Within r²SCAN, Ti2PNCl2 (P-3m1) is found to have an integrated solar absorptance A_sol of an optically flat surface of 63 %, a LSPR quality factor −ε′/ε″ (λ = 633 nm) of 0.00, an optical reflectivity at a wavelength of 633 nm of 29 % and a visible light transmittance of a film 10 nm thick of 48 %.